Computed values

Sr6ZrO8 in #225; r2SCAN; formation energy -3.17 eV/atom